Calculated properties

Q: What does rev-vdW-DF2 give for the hexagonal MoSi₂(101̄1) surface reaction SiH₄(ad) + I(ad) → SiH₃(ad) + HI(ad) (Si termination) (remark: this method missed its lab check; the surface itself rearranges; only an estimate, as no saddle converged)?
A: The transition-state energy relative to the separately adsorbed reactants is 1.45 eV.

Task: estimate the ωB97M-V//ωB97X-D3(BJ) result for the gas-phase dissociation Mn(EtCp)(OH)⁺ → Mn(OH)⁺ + EtCp (remark: not checked against measurements).
Answer: 0 K dissociation energy 3.21 eV

Task: estimate the r2SCAN+rVV10 result for the band of the symmetric Hf-O stretch of O bonded to Hf and three La (mixed with the La-O stretch of O bonded to Hf and three La; one mode per cell) at the reacting site after the step O-H* + O-HfCl3* → (O)2HfCl2* + HCl (earlier: HfCl4 binds at O-H and loses Cl as HCl) on hydroxylated (0001) face of La₂O₃ in the hexagonal phase with an areal density of 10.0 OH per nm² (lateral cell size 1.2 nm²) (remark: such values missed their lab check in r2SCAN+rVV10; one of several forms of this termination; the product may have lower forms).
Answer: harmonic vibrational wavenumber ν̃ 671 cm-1 and harmonic frequency of the deuterated isotopologue (D replacing H) 677 cm-1

Q: What does rev-vdW-DF2 give for the reaction TiF4(g) + 7/2 SiCl4(g) + 15/2 H2(g) → TiSi2(s) + SiHF3(g) + 1/2 SiF2(g) + 14 HCl(g) (remark: this method missed its lab check, putting depositions too far uphill)?
A: The reaction energy (electronic) is 10.21 eV, the ΔrG at 200 °C, pi = 1 bar for every gas is 7.39 eV, the ΔrG at 300 °C, pi = 1 bar for every gas is 6.79 eV and the ΔrG at 400 °C, pi = 1 bar for every gas is 6.19 eV.

Task: estimate the ωB97X-D3(BJ) result for the gas-phase protolysis Sc(OH)Br2 + H2O → Sc(OH)2Br + HBr.
Answer: length of the new scandium–oxygen bond in the first reaction product 1.85 angstrom, Sc-O Mayer BO (bond formed, product 1) 0.98, first product's Hirshfeld charge on scandium 0.78 e, H–Br internuclear separation for the new bond in the second-listed product 1.42 angstrom and Mayer's bond order for the new hydrogen-bromine bond in the second-listed product 0.99

Task: estimate the PBEsol on r2SCAN+rVV10 geometries result for a free-standing (110) film of 6 cation layers cut from rutile (P42/mnm) TiO2 (2×1 cell, bare, doped with 1 Ge for Ti per 38 Å² cell, dopants in the second cation layer) (remark: the same calculation in r2SCAN+rVV10 missed its lab check).
Answer: energy change on moving Ge from the film's middle to the site, negative if favorable -0.011 eV per Ge

Task: estimate the binary-encounter-Bethe (BEB) theory on G0W0 levels//ωB97X-D3(BJ) result for gaseous Co(allyl) (name: (allyl)cobalt) (remark: not checked against measurements).
Answer: total electron ionization cross section at 50 eV 12.9 Å², total electron ionization cross section at 70 eV 13.6 Å², total electron ionization cross section at 100 eV 13.5 Å², total electron ionization cross section at 200 eV 11.2 Å², total electron ionization cross section at 500 eV 7.04 Å² and total electron ionization cross section at 1000 eV 4.41 Å²

Q: What does harmonic transition-state theory on RPBE//rev-vdW-DF2 give for the reaction SiCl4* → SiCl3* + Cl* on Ni(111)?
A: The log10 kb (s⁻¹ per site, unit coverages) at 300 °C is -2.2 and the log10 of the reactive sticking probability at 300 °C is -14.3.

Q: What does RPBE on rescaled PBEsol geometries give for the open step along [11-2] on the N-ended (111) surface of TiN (Fm-3m) (unreconstructed, one layer high, from the vicinal (7 11 9) surface with terraces 13.4 Å wide, lowest-energy edge termination in PBEsol at midway chemical potentials, whose least coordinated atom is N with 3 neighbours, with 1 fewer N atom per period than the crystal and its terraces would have) (remark: such dipoles came out smaller than the few measured ones)?
A: The dipole moment per step-edge period μ_step (positive for a work function decrease) is 2.585 D.

Q: What does ωB97X-D3(BJ) give for the entrance complex for the Ga(CH₂)(CH₃)₂ + HF abstraction channel of the gas-phase F + Ga(CH₃)₃ reaction (S = 1/2)?
A: The C–H separation for the bond that undergoes scission in the reaction is 1.09 angstrom, the Mayer bond order of the C–H bond broken in the reaction is 0.96, the F-H bond distance (bond that forms during the reaction) is 2.61 angstrom and the F-H MBO (bond formed on reaction) is 0.00.

Task: estimate the r2SCAN meta-GGA result for the point defect Rh_Ga in zinc-blende GaAs (total spin moment of 0 μB in the +2 charge state and 1 μB in the +1 charge state) (remark: one charge would lose its carrier to a band; this method missed its lab check).
Answer: trap level Et − Ev (2+/+) -0.06 eV and trap depth Ec − Et (2+/+) 1.02 eV

Q: What does HSE06 on r2SCAN geometries give for an O atom (bonded to 2 In and 1 Ga; 3.36 Å from the defect) at interstitial H (charge -1; as a hydroxyl; nearest metals Ga at 2.4 Å, In at 2.4 Å, In at 2.5 Å, In at 2.7 Å and In at 3.5 Å) in amorphous InGaO_x (In/Ga = 3/1) (remark: such values missed their lab check; a learned potential made the glass; metals trap two of the electrons, and in HSE06 such forms are almost never as stable as charge +1; includes a lasting rearrangement of the glass)?
A: The ¹⁷O NMR quadrupolar coupling parameter C_Q is 4.67 MHz.